Ti–N bond scission by HF(aq) in the Ti(OH)3-NHTi(OH)3 cluster model of an oxidized Ti nitride surface, 3 additional explicit H₂O, etchant at 1 mol L⁻¹, path starting with binding of the new group at the metal center / r2SCAN-D4/SMD//B3LYP-D4 (remark: this method missed its lab check; no saddle was found, so a constrained structure stands in for it; includes the metal's uptake of water; the metal may hold too few waters; forms with a further bridge, which can be much lower, were left out) / Gibbs free energy of TS2 (Ti–N bond cleavage) relative to the separated reactants at 25 °C: -46.6 kJ/mol
oxidative attack of peroxyacetic acid on the Si-C bond of Si(OH)F2-CH3 (a low-k organosilicate cluster model) in aqueous solution, 1 M etchant, +3 explicit H2O, multi-step oxidation / ωB97M-V/C-PCM//B3LYP-D4 (remark: this method missed its lab check; probably too high, as this functional overestimates saddles with a long O-O bond) / Gibbs energy of the second transition state relative to the separated reactants (C-O forms, Si-C breaks and O-O breaks, 25 °C): 136.8 kJ/mol
Ge–N bond scission by HCl(aq) in the GeF3-NH2 cluster model of an oxidized Ge nitride surface, explicit solvation by 3 extra waters, 1 molar etchant in preassociated form, associative channel / r2SCAN-D4/SMD//B3LYP-D4 (remark: this method missed its lab check; in ωB97M-V/SMD it lies below a neighboring minimum, so is no barrier from that side) / relative Gibbs energy of TS2 (hydrogen transfer, 25 °C, separated reactants as zero): -34.0 kJ/mol
aqueous cleavage of the Si-O bond of Si(OH)3-OC(O)CH3 (a cluster model of deposited SiO2) by HF with H3O⁺, explicit solvation by 3 extra waters, 1 molar etchant in preassociated form, associative channel / LC-ωPBE-D3(BJ)/SMD//B3LYP-D4 (remark: this method missed its lab check; in ωB97M-V/SMD it lies below a neighboring minimum, so is no barrier from that side) / Gibbs free energy of TS2 (Si–O bond cleavage) relative to the separated reactants at 25 °C: 12.1 kJ/mol
reaction in water of the OH⁻ anion with the silicon nitride model compound Si(NH2)3-NH2 to break the Si–N bond, with 2 extra explicit water molecules and 1 M etchant, via an associative route / r2SCAN-D4/SMD//B3LYP-D4 (remark: this method missed its lab check; in ωB97M-V/SMD it lies below a neighboring minimum, so is no barrier from that side) / relative Gibbs energy of TS2 (hydrogen transfer, 25 °C, separated reactants as zero): 30.2 kJ/mol
Si-Ge bond breaking by OH⁻(aq) in SiGe modeled as a Si(GeH3)(OH)2-GeH3 cluster, no further explicit waters, etchant at 1 mol/L, associative path / LC-ωPBE-D3(BJ)/SMD//B3LYP-D4 (remark: this method missed its lab check; in ωB97M-V/SMD it lies below a neighboring minimum, so is no barrier from that side; with so few waters the separated reactants lie too high, so the etchant seems too reactive) / Gibbs free energy of TS2 (Si–Ge bond cleavage) relative to the separated reactants at 25 °C: -39.0 kJ/mol
the aqueous cleavage of the Mo-N bond of MoO2(OH)-NHMoO2OH (a cluster model of the oxidised surface of a nitride of Mo) by H3PO4, 3 further explicit waters, etchant at 1 mol/L, a path on which the metal first binds the new group / PBE0-D3(BJ)/SMD//B3LYP-D4 (remark: this method missed its lab check; in ωB97M-V/SMD it lies below a neighboring minimum, so is no barrier from that side; includes the metal's uptake of water; the metal may hold too few waters; forms with a further bridge, which can be much lower, were left out) / relative Gibbs energy of TS2 (hydrogen transfer, 25 °C, separated reactants as zero): -17.0 kJ/mol
the aqueous oxidation of the Si-P bond of SiH2(OH)-PH2 (a cluster model of phosphorus-doped silicon) by H2O2, 3 further explicit waters, etchant at 1 mol/L, multistep oxidation / ωB97M-V/SMD//B3LYP-D4 (remark: this method missed its lab check; in ωB97M-V/SMD it lies below a neighboring minimum, so is no barrier from that side) / free energy at 25 °C of the second activated complex (2 hydrogen transfers) relative to the sum of the individual reactant free energies: 77.4 kJ/mol
wet-etch reaction in which aqueous OH⁻ breaks the Si-Si bond of silicon modeled as a Si(SiH3)F2-SiH3 cluster, with 6 extra explicit water molecules and 1 M etchant, via an associative route / ωB97M-V/SMD//B3LYP-D4 (remark: this method missed its lab check; the vibrations don't confirm a saddle) / Gibbs free energy of TS2 (Si–Si bond cleavage) relative to the separated reactants at 25 °C: -16.7 kJ/mol
NH3-aided breaking of the Si-H bond of SiH3-H by H2O under aqueous conditions, with 3 extra explicit water molecules and 1 M etchant, via an associative route / DLPNO-CCSD(T)/CBS//B3LYP-D4 plus ωB97M-V/SMD solvation (remark: this method missed its lab check; no saddle was found, so a constrained structure stands in for it) / Gibbs free energy of TS2 (Si–H bond cleavage) relative to the separated reactants at 25 °C: 109.7 kJ/mol
wet-etch step in which aqueous F⁻ breaks the Si-Ge bond of the SiGe cluster model SiH2(GeH3)-GeH3, with 2 extra explicit water molecules and 1 M etchant, via an associative route / r2SCAN-D4/SMD//B3LYP-D4 (remark: this method missed its lab check; no saddle was found, so a constrained structure stands in for it; in ωB97M-V/SMD it lies below a neighboring minimum, so is no barrier from that side) / Gibbs free energy of TS2 (Si–Ge bond cleavage) relative to the separated reactants at 25 °C: 56.6 kJ/mol
the aqueous cleavage of the Si-N bond of SiF2-NH in the ring SiF2NH(SiH2NH)3 (a cluster model of silicon nitride) by HF with H3O⁺, 3 further explicit waters, etchant at 1 mol/L, its parts already together, associative path / ωB97M-V/C-PCM//B3LYP-D4 (remark: this method missed its lab check; in ωB97M-V/SMD it lies below a neighboring minimum, so is no barrier from that side) / relative Gibbs energy of TS2 (hydrogen transfer, 25 °C, separated reactants as zero): -8.2 kJ/mol